DFT results

- corundum (Al2O3), Hf–Zr complex (HfAl–ZrAl), charge +1, spin 1/2, about C3 symmetry, nucleus: O with 3 Al at 1.84 to 1.99 Å and 1 Zr at 2.02 Å, 2.02 Å from the atom with the most spin, mean of 3 alike: PBEsol on HSE06 geometries a_iso(¹⁷O) -1.76 MHz, A_dip(¹⁷O) (A∥ = A_iso + 2A_dip) -2.48 MHz, integrated spin magnetization in the atom's Voronoi volume 0.022 electrons
- α-quartz GeO2 (P3121), interstitial K, in the lowest form on its migration path: HSE06 (remark: not checked against measurements) lowest eigenvalue of the elastic dipole tensor in charge state +1, with the Fermi level at the VBM (positive for lattice expansion) 2.1 eV, P2 (principal elastic dipole components ordered P1 ≤ P2 ≤ P3, positive = expansive), q = +1, EF = E_VBM 4.4 eV, largest elastic dipole eigenvalue at charge +1, Fermi energy at the valence-band maximum (positive if the lattice expands) 12.1 eV